Computed values

[RPBE] zirconium(IV) silicate(100) slab in I-4m2, #119, 9.3 Å film: E_vac − E_CBM = 2.50 eV
[HSE06@PBE] wurtzite aluminium nitride(10-10) slab, 13.5 Å film: E_vac − E_CBM = 2.63 eV [measured: AlN (P63mc): electron affinity = 1.9 eV]
[revPBE] TaVO5 in Pmn21, (100) surface, 7.5 Å film: E_vac − E_CBM = 4.54 eV
[PBE+D3(BJ)] BiSbSeTe2 in C2/m, #12, 2D form, 2 layers: E_vac − E_CBM = 4.47 eV
[rVV10] tetradymite-type Sb2SeTe2, 2D form, 2 layers: E_vac − E_CBM = 4.68 eV
[HSE06] magnesium diiodide, 2D form: E_vac − E_CBM = 2.54 eV
[PBE+D3] BiSbSe3 in R3m, #160, 2D form, 2 layers (remark: doubtful): E_vac − E_CBM = 4.96 eV
[PBE] ordered Mg0.25Zn0.75S0.75Se0.25(11-20) slab in R3m, #160, 5.9 Å film: E_vac − E_CBM = 3.47 eV